Simulation summary

Within PBEsol on HSE06 geometries, N on B's site next to a vacancy of B in h-BN [P63/mmc] (at the measured lattice, charge 0, spin 1/2, about Cs symmetry, nucleus: N with 2 B at 1.39 Å, with the most spin) is found to have an isotropic ¹⁴N hfcc of 88.1 MHz, a dipolar hyperfine coupling T of ¹⁴N (A∥ = A_iso + 2T) of 22.2 MHz, a ¹⁴N quadrupole coupling constant e²qQ/h of 0.79 MHz and a Voronoi spin population of the atom of 0.460 electrons.

Within PBEsol on HSE06 geometries, a defect pair of a nitrogen-site vacancy and a scandium-for-aluminum substitution in aluminum nitride (charge -2, spin 1/2, about C1 symmetry, nucleus: N with 4 Al at 1.85 to 1.98 Å, 3.55 Å from the atom with the most spin) is found to have an isotropic ¹⁴N hfcc of 22.2 MHz, a dipolar hyperfine coupling T of ¹⁴N (A∥ = A_iso + 2T) of 2.04 MHz, a ¹⁴N quadrupole coupling constant e²qQ/h of -0.28 MHz and a Voronoi spin population of the atom of 0.049 electrons.

A defect pair of a nitrogen-site vacancy and an oxygen-for-nitrogen substitution in gallium nitride (charge +1, spin 1/2, about Cs symmetry, nucleus: N with 4 Ga at 1.94 to 1.95 Å, 3.73 Å from the atom with the most spin, mean of 2 alike) was studied in PBEsol on HSE06 geometries, where its isotropic ¹⁴N hfcc equals 13.0 MHz, its dipolar hyperfine coupling T of ¹⁴N (A∥ = A_iso + 2T) equals 1.29 MHz, its ¹⁴N quadrupole coupling constant e²qQ/h equals 0.40 MHz and its Voronoi spin population of the atom equals 0.030 electrons.